Calculated properties

Crystal, Space group, System, Theory, Remark, Result
V_O containing one H in amorphous In_3W_1Zn_2O_x, -, "charge +1, with H bonded to In at 1.81 Å, Zn at 1.82 Å, and 2.64 Å from the nearest O", r2SCAN meta-GGA, a learned potential made the glass; this method's wavenumbers just missed their lab check, highest harmonic vibrational frequency of H 1558 cm^-1; q_Bader(H) -0.43 e
gaseous RuCl(OH), -, name: chloro(hydroxo)ruthenium, G0W0@ωB97X-D3(BJ)//ωB97X-D3(BJ), not checked against measurements, "vertical ionization energy from occupied level 1 (counted from the HOMO, degenerate levels as one) 9.7 eV; vertical ionization energy from occupied level 2 (counted from the HOMO, degenerate levels as one) 9.7 eV; vertical ionization energy from occupied level 3 (counted from the HOMO, degenerate levels as one) 10.0 eV; vertical ionization energy from occupied level 4 (counted from the HOMO, degenerate levels as one) 10.4 eV; vertical ionization energy from occupied level 5 (counted from the HOMO, degenerate levels as one) 11.2 eV; vertical ionization energy from occupied level 6 (counted from the HOMO, degenerate levels as one) 11.7 eV"
low quartz (silicon dioxide), -, "complex formed by a S atom occupying an O lattice site and an Al atom occupying a Si lattice site (S_{O}–Al_{Si}), in its lowest form at each charge", r2SCAN meta-GGA, the supercell may bias an open shell's anisotropy; not checked against measurements, "minimum principal component of the elastic dipole tensor for q = 0 (positive = expansive) 1.6 eV; P_2 (q = 0), elastic dipole tensor eigenvalue with P_1 ≤ P_2 ≤ P_3 (positive for expansion) 4.9 eV; highest principal component of the elastic dipole tensor, P_max (charge state 0, positive for expansion of the host) 8.9 eV"
OH-functionalized 4H-SiC(0001) with one group per top-layer Si atom, -, "band of the bend of OH bonded to Si (the 2nd highest in wavenumber of 4 such; one mode per cell) at the reacting site after the step O-H* + Hf(NMe2)4 → O-Hf(NMe2)3* + HNMe2, 1.0 nm² cell", r2SCAN+rVV10, an idealized termination; the product may have lower forms, "harmonic wavenumber 1006 cm^-1; harmonic freq. (deuterated, H → D) 743 cm^-1"
hfac* → CF3C(O)CC(CF3)O* + H* on the Ir(100) surface, -, hfac: hexafluoroacetylacetonate, r2SCAN+rVV10//rev-vdW-DF2, not checked against measurements, reaction energy with each species adsorbed separately -0.36 eV
W (wolfram), Im-3m, "ordered substitutional alloy with Sc occupying 1/16 of the W sites, neutral W15Sc cell of symmetry Pm-3m, in tension along [100], other stresses relaxed", DFT (PBEsol), -, true tensile stress σ at ε = 1% 3.88 GPa; true tensile stress σ at ε = 2.5% 9.27 GPa; true tensile stress σ at ε = 5% 16.9 GPa; true tensile stress σ at ε = 7.5% 22.5 GPa; true tensile stress σ at ε = 10% 26.1 GPa; true tensile stress σ at ε = 12.5% 28.6 GPa
Pd2Si, P-62m, Ti migration by the interstitial mechanism, optB86b-vdW on r2SCAN geometries, not checked against measurements, "migration barrier E_m (∥ [001]) 2.45 eV; upper bound on the 3D migration barrier 3.51 eV; formation energy of the highest transition state for Ti migration, referenced to bulk Ti 2.57 eV"
cubic indium(III) phosphide, F-43m, "complex formed by P on the In site and a Mg atom occupying an In lattice site (P_{In}–Mg_{In}), charge -1, C1 symmetry, local vibrational mode: the 11th highest of 14 found about its light atoms, in a phonon gap", r2SCAN meta-GGA, "its lab check passed, but had no case like this; further local modes may be missing", harmonic isotopic frequency shift on replacing ²⁴Mg with ²⁶Mg at the defect's Mg site -0.6 cm^-1
clean Si0.5Ge0.5(001)-2×1 slab, -, "band of the symmetric C-H stretch of CH3 bonded to Si (one mode per cell) at the reacting site after the step SiH3CH3(g) → SiH2CH3* + H* (at the two atoms of one dimer (bare Si and bare Si)), 2.5 nm² cell", DFT (PBEsol), "not checked against measurements; the product may have lower forms; rough, from few k-points", sum of the two in-plane components of the infrared intensity per cell 3.8 km/mol
"heterobilayer of SnSSe over GaSe, AbbA BcA stacked, with the SnSSe layer's Se, Sn and S planes in that order going up", -, "sites lettered from the bottom, anions in capitals, strained to a common lattice", HSE06 on r2SCAN+rVV10 geometries, not checked against measurements, "vacuum-aligned VBM (upper-side vacuum as zero, at 0.21 of the Γ-to-K path) -6.576 eV; layer-projected weight of the valence band maximum (VBM) on layer 1 from the bottom 89 %; layer-projected weight of the valence band maximum (VBM) on layer 2 from the bottom 11 %; conduction band edge at M with respect to the vacuum level above the slab -5.206 eV; CBM weight on layer 1 from the bottom 3 %; CBM weight on layer 2 from the bottom 97 %"
"initially bare ZrN(100), after replacing 4.8 N per nm² by 2 O each", -, "reaction N(surface) + O2(g) → 2 O(surface) + 1/2 N2(g), 0.84 nm² cell", r2SCAN+rVV10, "not checked against measurements; a rebuilt layer, which a real surface needn't reach", mean ΔE_rxn from zero up to this coverage -6.48 eV
amorphous Ga2O3, -, "O atom (bonded to 4 Ga at 1.89 to 2.30 Å), defect-free, quenched sample 7", r2SCAN with semicore states, such values missed their lab check; a learned potential made the glass, ¹⁷O quadrupole coupling constant (C_Q) 2.86 MHz
wurtzite aluminium nitride, P6_3mc, "complex formed by a missing N atom and an Y atom occupying an Al lattice site (V_{N}–Y_{Al}), charge -1, spin 1, about Cs symmetry, nucleus: Y with 4 N at 2.20 to 2.89 Å, part of the defect and with the most spin", DD-PBE0 on HSE06 geometries, "hardly checked against measurements for such a metal; the ground state is unsure; the orbital term is left out, and may be large; the isotropic part lacks core polarization", ⁸⁹Y isotropic hyperfine coupling constant -11.1 MHz; anisotropic ⁸⁹Y hyperfine parameter b (A∥ = a + 2b) -3.52 MHz
"InGaZnO4 (amorphous, surface OH: 6.9 nm⁻²)", -, "band of the Ga-O stretch of O bonded to Ga, Hf, In and Zn (mixed with the Zn-O stretch of O bonded to Ga, Hf, In and Zn; one mode per cell) at the reacting site after the step O-HfCl3* + H2O → O-HfCl2(OH)* + HCl (earlier: HfCl4 binds at O-H and loses Cl as HCl), 1.2 nm² cell", rev-vdW-DF2, "one small patch, and a learned potential made the glass; other bonds also changed, which the equation doesn't show; the product may have lower forms", average length of the stretching bonds 1.947 Å
Mg3CdTe4, P-43m, "interstitial Co, an ordered alloy, with the pure elements as reservoirs", rev-vdW-DF2 with HSE06 band edges, a lower state may be missing; not checked against measurements, E_form (E_F at midgap) 2.30 eV; preferred defect charge q with the electron chemical potential at mid-gap 1 e
an extra Ge atom in amorphous SiBCN with 8% H, -, mean over cells' lowest sites, DD-PBE0 on r2SCAN geometries, "not checked against measurements; the glass is a bond-switching model; the guest binds to a flaw of the glass in some cells; a charge between them is left out, as it didn't stay on the guest", (2+/0) charge transition level above the VBM 1.66 eV
amorphous Ga-Zn mixed oxide with a molar Ga-to-Zn ratio of 2:1, -, "Ga atom (neighbours O at 1.86, 1.87 and 1.87 Å; nearest metal Ga at 2.75 Å; 1.97 Å from the defect) with the most spin in its sphere at an O vacancy holding one H (charge 0; as H on metal; the missing O was bonded to 3 Ga; nearest metals Ga at 1.7 Å, Ga at 2.0 Å, Ga at 2.0 Å, Zn at 3.5 Å and Ga at 3.5 Å)", HSE06 on r2SCAN geometries, not checked against measurements; a learned potential made the glass; this method's Ga and In couplings were 30 to 70% too small in two measured radicals; the isotropic part lacks core polarization; this form is never the stable one in HSE06, Ga-69 isotropic HFCC 2200 MHz; principal ⁶⁹Ga hyperfine coupling constant of smallest magnitude 2133 MHz; intermediate-magnitude principal value of the ⁶⁹Ga hyperfine tensor 2137 MHz; largest-magnitude principal component of the gallium-69 hyperfine interaction 2328 MHz
bare (001) surface of the monoclinic polymorph of ZrO2, -, "ordered monolayer of the sulfonic acid C10H5F17O3S (R-SO3H → RSO3* + H*, R = 1H,1H,2H,2H-perfluorodecyl, H* on a surface anion), 2.48 molecules per nm², 2 per cell", optB88-vdW on rev-vdW-DF2 geometries, this kind of calculation missed its lab check; such changes were mostly too negative; the surface may rebuild to a lower form; includes a rearrangement of the surface, "surface-dipole contribution to the work function change on coating (vacuum-level step, no band bending) -0.24 eV"
interstitial Ag atom in organosilicate glass (SiCOH) with CH3:Si = 1:1, -, "charge -1, Fermi level at mid-gap, mean over cells' lowest sites", r2SCAN+rVV10 on r2SCAN geometries, not checked against measurements; the glass is a bond-switching model, solution energy relative to bulk Ag 3.90 eV; solution energy with a gas-phase Ag atom as reference 0.73 eV
cubic Y2O3, Ia-3, "F on O's site next to N on O's site, charge +1, spin 1/2, about C1 symmetry, nucleus: O with 4 Y at 2.26 to 2.35 Å, 3.02 Å from the atom with the most spin", r2SCAN on HSE06 geometries, in a test radical the isotropic part was over 25% off the all-electron value, ¹⁷O isotropic hyperfine coupling constant -12.3 MHz; ¹⁷O anisotropic HFCC A_aniso (A∥ = A_iso + 2A_aniso) -6.48 MHz
"fluorinated monoclinic HfO2(-111), with 18.3 F per nm²", -, "reaction Hf* + 4 F* + 4 SiCl4(g) → Hf vacancy + HfCl4(g) + 4 SiFCl3(g) at a top Hf atom (originally bonded to 6 F; already out on the surface, 6.3 Å from its lattice site), in a rebuilt form of the surface, 1.31 nm² cell", rev-vdW-DF2//r2SCAN+rVV10, "r2SCAN+rVV10 missed its lab check on which materials etch; the surface has many rebuilt forms, and lower ones may exist; the surface is metastable, as it has a lower form", overall reaction energy per atom removed 0.94 eV
amorphous In-Ga mixed oxide with a molar In-to-Ga ratio of 1:5, -, "Ga atom (bonded to 5 O; 3.91 Å from the defect) at interstitial H (charge -1; as H on metal; nearest metals Ga at 1.6 Å, Ga at 2.1 Å, In at 2.9 Å, Ga at 3.0 Å and Ga at 3.0 Å)", HSE06 on r2SCAN geometries, such values missed their lab check; a learned potential made the glass; usually not the lowest form at this charge, NQCC C_Q for Ga-71 13.9 MHz
tetragonal germanium oxide, -, "complex formed by a Sb atom occupying a Ge lattice site and an As atom occupying a Ge lattice site (Sb_{Ge}–As_{Ge}), in its lowest form at each charge", DD-r2SCAN, not checked against measurements, "V_rel (q = 0) 16.9 Å^3; slope of the defect formation energy versus biaxial strain in the (001) plane (tensile positive) for charge state 0 -313 meV/%; ∂E_form/∂ε for [100] uniaxial loading with free lateral relaxation, tensile strain positive, charge 0 -82 meV/%"
normal spinel magnesium aluminum oxide, -, S atom occupying an O lattice site (S_{O}), HSE06 hybrid DFT, a further charge may be stable, maximum stable charge state 4 e; lowest stable charge state q 0.00 e
homogeneous gas-phase protolytic reaction between Zn(C2H5)(NH2) and NH3 producing Zn(NH2)2 and C2H6, -, -, CCSD(T)//ωB97X-D3(BJ), -, reaction enthalpy ΔH_r (298 K) -39.3 kJ/mol
"amorphous mixed oxide of indium, gallium and zinc in the atomic proportions 3:2:1", -, "In atom (bonded to 5 O; 3.92 Å from the defect) at interstitial H (charge -1; as a hydroxyl; nearest metals In at 2.6 Å, Zn at 2.6 Å, In at 2.7 Å, Ga at 2.8 Å and Ga at 3.0 Å)", r2SCAN meta-GGA, "such values missed their lab check, which had only other elements; a learned potential made the glass; it may ionize in a larger cell; metals trap two of the electrons, and in HSE06 such forms are almost never as stable as charge +1", ¹¹⁵In nuclear quadrupole coupling constant (C_Q) -292 MHz; electric field gradient asymmetry parameter 0.57
homogeneous gas-phase protolytic reaction between SiHCl3 and CH3C(O)OH producing SiHCl2OC(CH3)(O) and HCl, -, -, ωB97M-V on a saddle from the learned potential OrbMol-v2, not checked against measurements; DFT didn't confirm this saddle, electronic energy of the singlet transition state relative to the separated reactants 39.6 kJ/mol
the reaction Mo(NH2)(PF3)* → Mo(PF3)* + NH2* on Mo/N-terminated β-Mo2N(001), -, -, optB88-vdW//rev-vdW-DF2, this method puts whole depositions too far uphill, reaction energy with each species adsorbed separately 0.54 eV
GaSb (gallium(III) antimonide), F-43m, "in uniaxial strain normal to (100), lateral lattice held", r2SCAN meta-GGA, -, minimum acoustic wave modulus ρv_min² (27% strain in tension) 6.7 GPa
product complex of the gas-phase protolysis Pt(CH2CHCH2)2 + CH3C(O)OH → Pt(CH2CHCH2)(CH3C(O)O) + CH3CHCH2, -, singlet, ωB97X-D3(BJ), -, r_Pt–C (bond cleaved in the reaction) 2.17 Å; Mayer bond order of the Pt–C bond broken in the reaction 1.12; r_H–O (bond cleaved in the reaction) 3.39 Å; Mayer bond order of the H–O bond broken in the reaction 0.00; separation of the platinum and oxygen atoms between which the reaction forms a bond 2.09 Å; Pt-O MBO (bond formed on reaction) 0.57
zinc-blende GaAs, F-43m, "Ir on Ga's site, charge +1, spin 1/2, about C3v symmetry, nucleus: Ga with 4 As at 2.45 to 2.46 Å, 8.07 Å from the atom with the most spin, mean of 3 alike", HSE06 hybrid DFT, "sensitive to the k-mesh; rough, as it's sensitive to the k-mesh; the isotropic part lacks core polarization", "gallium-69 contact hyperfine constant 23.8 MHz; b(⁶⁹Ga) (axial hf term, A∥ = a + 2b) 1.00 MHz"
clean Al(111), -, "reaction Ru(dmbd)(CO)3 → Ru(dmbd)(CO)2* + CO* (dissociative adsorption; dmbd = 2,3-dimethylbutadiene), 1.10 nm² cell", rev-vdW-DF2//r2SCAN+rVV10, not checked against measurements; a bond of the adsorbed molecule has already changed, "adsorption energy before reaction, E(adsorbed) − E(separated) -0.44 eV"